Simulation summary

| Formula | Space group | Functional | Magnetization M [μ_B/atom] |
|---|---|---|---|
| Cs2CuMnS4 | Fddd | r2SCAN+rVV10 | 0.25 |
| rhombohedral Ru3Se8 | R-3, no. 148 | r2SCAN meta-GGA | 0.00 |